At the rev-vdW-DF2//r2SCAN+rVV10 level, the reaction Mg (adatom) + In (top layer) → Mg (top layer) + In (adatom) (incorporation of an adatom) on unpassivated clean InN(11$\bar{2}$0) surface (1.40 nm² cell) (remark: not checked against measurements) shows an incorporation energy E$_{inc}$, negative for favourable incorporation of -1.23 eV.
According to r2SCAN+rVV10, perovskite SrTiO3 with 1 Zr for Ti in 4 formula units ((110) film at -2% biaxial strain, space group P1, pseudocubic axes a ≤ b) (remark: not checked against measurements; for one orientation of the dopants; the cell is polar, so this may be a frozen ferroelectric's response; omits the quantum motion that keeps real SrTiO3 non-polar; includes local shifts around the defects) has a P$_{ion}$ (formal charges) of 9.4 μC/cm².
At the r2SCAN+rVV10 level, an M-phase (P21/c) HfO$_{2}$ ($\bar{1}$01) film with 8 layers of metal ions and vacuum on both sides (with 5 H2O taken up on each face per 35 Å² cell) (remark: not checked against measurements; some molecules are loosely bound and turn easily; sensitive to the arrangement of H; the k-mesh can miss a band edge) shows a bulk-based electron affinity of the surface with the higher vacuum level of 1.51 eV and a bulk-referenced electron affinity (lower-vacuum-level side) of 1.41 eV.
According to rev-vdW-DF2, the band of the O-H stretch of OH bonded to Si (2 modes per cell) at the reacting site before the step O-H* + Si2Cl6 → O-Si(SiCl3)Cl2* + HCl (SiCl3 = trichlorosilyl) on a-SiO$_{2}$ (4.1 OH/nm²) (1.5 nm² cell) (remark: one small patch, and a learned potential made the glass) has an average length of the stretching bonds of 0.970 Å.
According to HSE06, Si_C near the 4H-SiC(11$\bar{2}$0)/SiO$_{2}$ interface (0.3 Å into the 4H-SiC from interface 2, at a site bonded to 1 O + 3 Si, Fermi level at the VBM of 4H-SiC, against Si and graphite) (remark: one site in one model; includes a wider rearrangement of the stack; its depth differs with its charge; not checked against measurements) has a ΔE$_{f}$, charge state +2 of -1.21 eV and a ΔE$_{f}$, charge state -1 of 5.22 eV.
According to TASK on r2SCAN+rVV10 geometries, an orthorhombic (Pca2_1) Hf$_{0.5}$Zr$_{0.5}$O$_{2}$(001) ferroelectric capacitor with Nb(110) electrodes at zero bias (8 cation planes thick, ordered alloy, bcc Nb strained to fit the film, abrupt single-domain model, polarization counted from cubic fluorite) (remark: the same calculation in r2SCAN+rVV10 missed its lab check; includes any change in the interface's bonding) has a ΔΦ$_{B}$ for electrons (P away from electrode − P toward electrode) of 0.27 eV.
At the ωB97M(2)//PBE0-D3(BJ) level, the gas-phase reaction Ti(vinyl)(OMe)3 → TiH(OMe)3 + C2H2 (remark: not checked against measurements) shows a H$_{TS}$ − H$_{reactants}$ at 298 K, single step of 200.3 kJ/mol.
At the PBE0-D3(BJ)//ωB97X-D3(BJ) level, the gas-phase dissociative electron attachment e⁻ + Ni(C2H4)(CO) → Ni(C2H4)⁻ + CO (remark: not checked against measurements) shows a thermochemical threshold at 0 K of 1.78 eV.
According to transition-state theory on optB88-vdW//r2SCAN+rVV10, the reaction Si-H* + hexyne → Si-(hexyne·H)* (hexyne = 3-hexyne) on Si(100) (2×1) reconstructed surface with every dimer atom capped by one H (1.18 nm² cell, gas at 10 Pa) (remark: r2SCAN+rVV10 missed its lab check on sticking probabilities; a higher saddle may lie on the way; an unconfirmed saddle) has an activation energy of the reaction from the adsorbed state, from the local Arrhenius slope at 250 °C of 1.12 eV, a log10 of the surface reaction rate constant relative to the adsorbed state, k in s⁻¹, T = 250 °C of 0.5, a decadic logarithm of the reverse reaction rate constant, k in s⁻¹, at 250 °C of -12.0 and a log10 of the reaction probability per surface collision at 250 °C of -11.8.
At the LAK + Landauer transport level, the N-decorated (21$\bar{3}$1) twin boundary of hcp-Ru (interstitial, 3.21 solute atoms per nm²) (remark: the same calculation in r2SCAN missed its lab check on pure metals' clean boundaries; may not be converged) shows a solute contribution to the specific grain boundary resistance of 0.173 fΩ m², a resistance–area product (RA) of 0.951 fΩ m², a mean reflection coefficient for electrons of 59.1 % and a Landauer conductance per unit area of 0.6210 ×10¹⁵ S/m².
At the rev-vdW-DF2 level, CCCHCO(ads) → CCHCC(ads) + O(ads) on the Cu(111) surface (remark: not checked against measurements) shows a reaction energy with each species adsorbed separately of 1.04 eV.
According to HSE06 on r2SCAN geometries, an In atom (bonded to 5 O; 3.36 Å from the defect) at interstitial H (charge +1; as a hydroxyl; nearest metals Zn at 2.2 Å, Ga at 2.5 Å, In at 2.7 Å, In at 2.7 Å and In at 2.7 Å) in amorphous indium gallium zinc oxide with an atomic ratio of In:Ga:Zn = 5:1:3 (remark: such values missed their lab check, which had only other elements; a learned potential made the glass; the structure isn't a minimum in HSE06) has a QCC C_Q for In-115 of -230 MHz.
According to CCSD(T)//ωB97X-D3(BJ), the dissociative (e,2e) reaction of gas-phase NiCl(OH) leading to neutral Ni(OH) and the Cl⁺ ion (remark: not checked against measurements; spin-contaminated) has a thermochemical threshold at 0 K of 17.18 eV.
At the r²SCAN level, Al- and Nb-codoped o-Hf$_{0.5}$Zr$_{0.5}$O$_{2}$ (Pca2₁), Al at 12.5% and Nb at 12.5% of the cation sublattice (stress-free, one quasi-random Hf12Zr12Al4Nb4O64 cell) (remark: not checked against measurements; uncertain, as one strain is very soft) shows an isotropic aggregate bulk modulus, (K$_{V}$ + K$_{R}$)/2 of 69 GPa and a shear modulus (Voigt–Reuss–Hill average) of 64 GPa.
At the r2SCAN + Boltzmann transport with a constant mean free path level, Zn$_{3}$Au$_{6}$Sr$_{2}$ in R$\bar{3}$c, rhombohedral (r2SCAN structure) (remark: this method missed its lab check; the mean Hall coefficient's sign depends on the scattering that is assumed; the bands' parts of the mean Hall coefficient nearly cancel, so unequal scattering could change even its sign) shows a low-field Hall coefficient R$_{0}$ for H ∥ a at T = 295 K of -2.48 ×10⁻¹⁰ m³/C, an ordinary part of the weak-field Hall coefficient at 295 K for H//c (R$_{H}$ < 0 if electron-like) of 3.62 ×10⁻¹⁰ m³/C and a direction-averaged initial slope dρ_H/dB of the ordinary Hall resistivity at 295 K (negative if electron-like) of -0.447 ×10⁻¹⁰ m³/C.
According to r²SCAN, a Si dangling bond with three Si back-bonds in the near-interface region of Si(001) covered by HfSiO$_{4}$ (0.5 Å into the Si from interface 2, the lower (001) face of Si against HfSiO4, total charge +1, reaction: Si-H + H in a bond of the channel → bare Si + H2) (remark: one path at one site in one model; the H2 is bound to the site; the same calculation in HSE06 missed its lab check) has an E$_{rel}$ of the initial state (ref. neutral DB alone, H$_{2}$(g) and one hole at the Si VB edge) of -0.10 eV, a transition-state energy E$_{TS}$ referenced to an isolated neutral DB, H$_{2}$(g) and a hole at the silicon valence band edge of 0.63 eV and an energy of the final state with respect to the bare neutral dangling bond, a free H$_{2}$ molecule and a hole at the silicon valence band maximum of 0.12 eV.
According to ωB97M-V//ωB97X-D3(BJ), the gas-phase dissociative electron attachment e⁻ + GeH3(NH2) → GeH2(NH2)⁻ + H (remark: not checked against measurements) has a thermochemical threshold at 0 K of 2.00 eV.
According to RPBE, one adsorbed Ge atom on the bare (100) surface of TiN (remark: not checked against measurements; the program warned about an electronic state) has an energy of adsorption from the free atom (negative for stable adsorption) of -2.715 eV.
According to r2SCAN with HSE06 band edges, boron substituting for oxygen ($\mathrm{B_{O}}$) in rutile GeO$_{2}$ in P4$_{2}$/mnm, tetragonal (remark: a charge may not be stable; the host's gap may be too narrow; the carriers probably lie mostly on the host's atoms) has a trap level E$_{t}$ − E$_{v}$ (+3/+2) of 2.73 eV, a trap depth E$_{c}$ − E$_{t}$ (+3/+2) of 1.03 eV, a trap level E$_{t}$ − E$_{v}$ (+2/+1) of 2.87 eV and a trap depth E$_{c}$ − E$_{t}$ (+2/+1) of 0.88 eV.
At the RPBE//r2SCAN+rVV10 level, the reaction O-H* + SiMe3(NC4H8) → O-SiMe3* + pyrrolidine (first ligand exchange) on hydroxylated α-Al2O3(0001), with 15.3 bridging OH per nm² (1.37 nm² cell) (remark: not checked against measurements) shows an adsorption energy before reaction (negative if bound) of 0.46 eV, a reaction energy after desorption of the gaseous product, relative to the separated reactants of 0.39 eV, a reaction energy to the adsorbed product state, referenced to the separated reactants, before desorption of 0.70 eV and an energy cost of desorbing the gaseous product from the surface of -0.32 eV.
According to r²SCAN, a Zn atom (bonded to 3 O; to 4 O without the defect; 1.98 Å from the defect) at an O vacancy (charge 0; the missing O was bonded to 1 Ga and 2 Zn; nearest metals Ga at 1.5 Å, Zn at 1.6 Å, Zn at 2.0 Å, Zn at 3.5 Å and Zn at 3.6 Å) in amorphous indium gallium zinc oxide with an atomic ratio of In:Ga:Zn = 1:1:2 (remark: such values missed their lab check; a learned potential made the glass) has a C_Q(⁶⁷Zn) of -18.8 MHz and an asymmetry parameter of the nuclear quadrupole interaction of 0.70.
At the PBE0-D3(BJ)/SMD//B3LYP-D4 level, H$_{2}$O$_{2}$ oxidation of the Si–H bond of the Si model cluster Si(SiH$_{3}$)F$_{2}$–H in water (3 further explicit waters, etchant at 1 mol/L, multistep oxidation) (remark: this method missed its lab check; the change with temperature is unreliable) shows a log10 of the pseudo-first-order Eyring rate constant per bond in s⁻¹ at 80 °C and 1 mol/L etchant of 0.3.
At the ωB97X-D3(BJ) level, the gas-phase protolysis Al(CH3CH(CH3)O)(CH3)2 + HCl → Al(CH3CH(CH3)O)(CH3)Cl + CH4 shows a ΔS‡(298 K, 1 bar) relative to separated reactants on the singlet surface of -158.2 J/(mol K) and a ZPE correction to the singlet barrier height measured from the isolated reactants of 2.0 kJ/mol.
According to PBE0-D3(BJ)//ωB97X-D3(BJ), gaseous Co(C2H4)2⁻ (triplet, anion of: bis(ethylene)cobalt) (remark: the singlet is spin-contaminated, so the true gap is probably about twice this) has a triplet-to-singlet electronic energy change of 0.32 eV.
At the r2SCAN+rVV10 on rescaled rev-vdW-DF2 geometries level, Sn in place of one Ta atom 4.6 Å below the Ta(110) surface (remark: the same calculation in rev-vdW-DF2 missed its lab check on pure metals) shows an E$_{f}$(Sn_Ta) with μ_Sn from solid α-Sn and μ_Ta from solid Ta of -0.42 eV.
According to rev-vdW-DF2, the reaction CNH2* → CNH* + H* on Si-terminated NiSi2(111) (remark: this method missed its lab check) has an energy barrier for the surface reaction from the adsorbed initial state of 0.83 eV.
At the r²SCAN level, an O atom (neighbours Ga at 1.87 Å (which has 4 O), Zn at 2.00 Å (2 O), Zn at 2.09 Å (4 O), In at 2.23 Å (6 O); 2.92 Å from the defect) at an O vacancy (charge +1; the missing O was bonded to 1 Ga and 2 Zn; nearest metals Zn at 1.8 Å, Zn at 2.6 Å, Ga at 3.5 Å, Zn at 3.6 Å and Zn at 3.6 Å) in non-crystalline InGaZnO$_{4}$ (remark: a learned potential made the glass; it may ionize in a larger cell; this form is never the stable one in HSE06) shows a spin-up minus spin-down s-electron count in the atomic PAW sphere of 0.008 electrons and a p-electron spin moment of the atom within its PAW sphere of 0.041 electrons.
According to ωB97M-V/SMD//B3LYP-D4 with 12 explicit outer waters, Cu(C$_{2}$H$_{3}$O$_{2}$)(H$_{2}$O)(aq) + C$_{2}$H$_{3}$O$_{2}$⁻ = Cu(C$_{2}$H$_{3}$O$_{2}$)$_{2}$⁻ + H$_{2}$O (ligand, in any protonation state: acetate) (remark: this method missed its lab check; the method's mean absolute error on like measurements is 1.8 log units) has a binding constant expressed as log10 K at 25 °C of 0.8 and a standard Gibbs free energy change for the reaction at 25 °C of -4.6 kJ/mol.
At the B2GP-PLYP-D3(BJ)//ωB97X-D3(BJ) level, the gas-phase dissociation HfCp2(OMe)2 → HfCp(OMe)2 + Cp (remark: not checked against measurements) shows a bond dissociation energy at 0 K of 3.81 eV.
According to r2SCAN + a Boltzmann size-effect model, AuCu3-type Pd$_{3}$Sc ((111) top surface, current in that plane and perpendicular to [10-1], single crystal with fully diffuse surfaces) (remark: not checked against measurements; its bulk resistivity comes from a calculation that missed its lab check) has a 295 K resistivity of a square nanowire, 5 nm × 5 nm cross-section of 40.7 uOhm cm, a 295 K resistivity of a square nanowire, 10 nm × 10 nm cross-section of 26.6 uOhm cm and a 295 K resistivity of a square nanowire, 20 nm × 20 nm cross-section of 19.1 uOhm cm.
According to r²SCAN, H bound to a monovacancy in Re in P6$_{3}$/mmc, hexagonal (H next to 3 Re) has a H vibrational energy ħω (lowest of three modes, frozen host lattice) of 124 meV, a H vibrational energy ħω (middle of three modes, frozen host lattice) of 124 meV and an energy of the highest of the three local vibrational modes of H in a frozen host lattice of 148 meV.
According to RPBE on r2SCAN+rVV10 geometries, a shorted capacitor of wurtzite AlN (0001) between Al(111) electrodes (10 cation planes thick, fcc Al strained to fit the film, abrupt single-domain model) (remark: the same calculation in r2SCAN+rVV10 missed its lab check; an electrode reconstructed; includes any change in the interface's bonding) has a ΔΦ$_{B}$ for electrons (P away from electrode − P toward electrode) of -0.07 eV.